With transition-state theory on r2SCAN+rVV10, we obtain for a single Co adatom on the Al(111) surface whose outermost layer is one-quarter Mn (remark: not checked against measurements; the adatom is metastable, as it's lower once it enters or rearranges the surface; the adatom is partly embedded, or the surface buckles under it; functionals disagree on its spin; the added element's arrangement is assumed; the prefactor is assumed, and may be tenfold off) an adatom-surface atom exchange rate per path at 25 °C of 4.5e+09 s⁻¹, an adatom-surface atom exchange rate per path at 100 °C of 2.4e+10 s⁻¹, an adatom-surface atom exchange rate per path at 250 °C of 1.8e+11 s⁻¹ and an adatom-surface atom exchange rate per path at 400 °C of 5.7e+11 s⁻¹. Calculations on a single Ru adatom on Cu(110) under 1.5% of biaxial compression with transition-state theory on PBEsol with r2SCAN+rVV10's prefactor (remark: not checked against measurements; the prefactor is assumed, and may be tenfold off) yield an adatom-surface atom exchange rate per path at 25 °C of 1.1e+08 s⁻¹, an adatom-surface atom exchange rate per path at 100 °C of 9.3e+08 s⁻¹, an adatom-surface atom exchange rate per path at 250 °C of 1.1e+10 s⁻¹ and an adatom-surface atom exchange rate per path at 400 °C of 4.3e+10 s⁻¹. With transition-state theory on RPBE with r2SCAN+rVV10's prefactor, we obtain for a single Co adatom on the Ta(110) surface whose outermost layer is one-quarter Ag (remark: not checked against measurements; functionals disagree on its spin; the added element's arrangement is assumed; the prefactor is assumed, and may be tenfold off) an adatom-surface atom exchange rate per path at 25 °C of 86 s⁻¹, an adatom-surface atom exchange rate per path at 100 °C of 11000 s⁻¹, an adatom-surface atom exchange rate per path at 250 °C of 2.9e+06 s⁻¹ and an adatom-surface atom exchange rate per path at 400 °C of 6.3e+07 s⁻¹. With transition-state theory on RPBE with r2SCAN+rVV10's prefactor, we obtain for an isolated Ni adatom on Au(100) (remark: the same calculation in r2SCAN+rVV10 missed its lab check on barriers; the prefactor is assumed, and may be tenfold off; only a scale, as the barrier is under 3 kT) an adatom-surface atom exchange rate per path at 250 °C of 3.1e+11 s⁻¹ and an adatom-surface atom exchange rate per path at 400 °C of 5.7e+11 s⁻¹. With transition-state theory on PBEsol, we obtain for one Mo atom adsorbed on two Co monolayers grown pseudomorphically on Rh(111) (remark: not checked against measurements; a lower route may have been missed; it's partly embedded in the top layer; functionals disagree on its spin; the added element's arrangement is assumed; the prefactor is assumed, and may be tenfold off) an adatom-surface atom exchange rate per path at 25 °C of 920 s⁻¹, an adatom-surface atom exchange rate per path at 100 °C of 79000 s⁻¹, an adatom-surface atom exchange rate per path at 250 °C of 1.3e+07 s⁻¹ and an adatom-surface atom exchange rate per path at 400 °C of 2.2e+08 s⁻¹.